DFT results

Au1 Pd2 Sn1 (P3m1), on the lattice of AuAg2Sn by PBEsol+DMFT → largest local d moment surviving at long times in the paramagnet 0.033 μ_B, largest unscreened (instantaneous) d-shell local moment 0.638 μ_B, quasiparticle mass enhancement factor m*/m$_{b}$ 1.046